Computed values

| Formula | Symmetry | Case | Functional | Result |
|---|---|---|---|---|
| Mn2SiO4 (manganese orthosilicate) | #62 | at 300 K | r²SCAN+U | size of cubic forces relative to harmonic forces in per cent for classical thermal motion 14; percent of heat-carrying phonon scattering due to four-phonon processes 8; coherences' conductivity κC as a percentage of total lattice thermal conductivity 12 |
| LaRuGe3 | #107 | - | r²SCAN | room-temperature resistivity 28.0 micro-ohm cm |
| K2NbF7 | P21/c | - | r²SCAN | maximum phonon wavenumber 634 1/cm; maximum longitudinal phonon frequency at the Gamma point 634 1/cm; centroid of the phonon DOS 266 1/cm; equivalent Debye temperature for the first phonon frequency moment 511 K; widest phononic band gap 28 1/cm; vibrational energy at 0 K 49.6 meV per atom |
| Ni3Ga7 | Im-3m | - | r²SCAN | maximum phonon energy 38 meV |